| Compound | Symmetry | Functional | Electron band mass [m₀] |
|---|---|---|---|
| InAl3GaBP6 | #8 | DFT-PBEsol | 0.31 |
| NaZn2AlSeS3 | Cm | hybrid DFT (HSE06) | 0.22 |